Calculated properties

Calculations on a boron vacancy complexed with carbon incorporated on the boron sublattice in zinc-blende BN (spin-1/2 center with charge -1, near-Cs symmetry) with HSE06 hybrid DFT yield a total spin population on the B atoms of -0.02 electrons, a total spin population on the C atoms of 0.00 electrons and a total spin population on the N atoms of 1.02 electrons.